{"formula": "ScAlTe₃Cl (0001) surface", "sg": "P3̄m1", "xc": "r2SCAN+D4", "surface energy per unit area [J/m²]": 0.06}
{"formula": "AgNi₂AlO₆ (131) surface", "sg": "C2/m", "case": "NM calculation", "xc": "r2SCAN", "surface energy per unit area [J/m²]": 1.17}
{"formula": "CsLaZnTe₃ (041) surface", "sg": "Cmcm", "xc": "r2SCAN+rVV10", "surface energy per unit area [J/m²]": 0.37}
{"formula": "hexagonal-diamond germanium (112̄0) surface", "xc": "r2SCAN", "surface energy per unit area [J/m²]": 1.03, "experiment": "Ge (Fd-3m): surface energy 1.06 J/m² ({111} implied)"}
{"formula": "W₂AlB₂ (041) surface", "sg": "Cmmm", "xc": "r2SCAN", "surface energy per unit area [J/m²]": 2.44}
{"formula": "MgRhSn₂ (170) surface", "sg": "Cmcm", "xc": "r2SCAN", "surface energy per unit area [J/m²]": 0.78}
{"formula": "Mg₂SnP₂Te (116) surface", "sg": "I4̄m2", "xc": "r2SCAN+rVV10", "surface energy per unit area [J/m²]": 0.68}
{"formula": "Lu₃Ru₄Ge₁₃ (110) surface", "sg": "Pm3̄n", "xc": "r2SCAN", "surface energy per unit area [J/m²]": 1.13}
{"formula": "Ni₂AlSi₃ (221) surface", "sg": "Pn3̄m", "case": "NM calculation", "xc": "r2SCAN", "surface energy per unit area [J/m²]": 1.61}
{"formula": "Zr₃SiC (011) surface", "sg": "Cmcm", "xc": "r2SCAN", "surface energy per unit area [J/m²]": 1.97}
{"formula": "CoNi₃Si₈ (102) surface", "sg": "I4/mmm", "case": "NM calculation", "xc": "r2SCAN", "surface energy per unit area [J/m²]": 1.49}
{"formula": "Mg₂WMoN₄ (010) surface", "sg": "Pmmn", "xc": "r2SCAN", "remark": "may be polar", "surface energy per unit area [J/m²]": 3.75}
{"formula": "BiV₃O₉ (130) surface", "sg": "C222₁", "xc": "r2SCAN", "surface energy per unit area [J/m²]": 0.26}
{"formula": "CaLaAlSiO₆ (210) surface", "sg": "F4̄3m", "xc": "r2SCAN", "surface energy per unit area [J/m²]": 1.75}
{"formula": "CaIrSi (101) surface", "sg": "Pnma", "xc": "PBEsol", "surface energy per unit area [J/m²]": 0.88}
{"formula": "ordered inverse spinel magnesium gallium oxide (210) surface", "sg": "P4₁22", "xc": "r2SCAN", "surface energy per unit area [J/m²]": 1.65}
{"formula": "TiTa₂WP₄ (112) surface", "sg": "Pmm2", "xc": "r2SCAN", "surface energy per unit area [J/m²]": 2.12}
{"formula": "thulium digermanate (110) surface", "sg": "Fd3̄m", "xc": "r2SCAN", "remark": "may be polar", "surface energy per unit area [J/m²]": 1.79}
{"formula": "TlAg₂Zn₂(AsO₄)₃ (001) surface", "sg": "I4₁/acd", "xc": "r2SCAN", "remark": "perhaps lowered by a distortion", "surface energy per unit area [J/m²]": 0.81}
{"formula": "Mo₃GaSi₅ (131̄) surface", "sg": "C2", "xc": "r2SCAN", "surface energy per unit area [J/m²]": 2.10}
{"formula": "Hg₂Zn₂Se₃S (001) surface", "sg": "Pc", "xc": "r2SCAN+rVV10", "surface energy per unit area [J/m²]": 0.39}
{"formula": "SrCaSeS (213̄4) surface", "sg": "R3m", "xc": "r2SCAN+rVV10", "surface energy per unit area [J/m²]": 0.83}
{"formula": "Ti₂Mo₂Ru (107) surface", "sg": "I4/mmm", "xc": "r2SCAN", "surface energy per unit area [J/m²]": 2.89}
{"formula": "MnNb₃₅N₁₈ (101̄) surface", "sg": "P1", "xc": "r2SCAN", "surface energy per unit area [J/m²]": 2.55}